According to r²SCAN molecular dynamics, the recoil ejection of HfCl from the surface of originally bare monoclinic HfO2(-111) on which O has been replaced by 2 Cl at 0.8 per nm² (Hf at z_top − 2.45 Å (z_top = highest atom), HfCl kicked as one unit along the outward normal with its shared ligands, bonded to the surface via 6 Hf-O and 1 Cl-Hf, A = 1.31 nm², T = 0 K, 19.76 eV recoil, single trajectory, fragment = kicked atoms + ligands that went with them − any that came off) has a local magnetic moment of the ejected fragment (atomic spheres) at 115.48 fs of 0.00 μ_B, a local magnetic moment of the ejected fragment (atomic spheres) at 136.21 fs of 0.00 μ_B, a local magnetic moment of the ejected fragment (atomic spheres) at 161.86 fs of 0.00 μ_B, a local magnetic moment of the ejected fragment (atomic spheres) at 194.52 fs of 0.00 μ_B, a local magnetic moment of the ejected fragment (atomic spheres) at 226.91 fs of 0.00 μ_B and a local magnetic moment of the ejected fragment (atomic spheres) at 256.91 fs of 0.00 μ_B.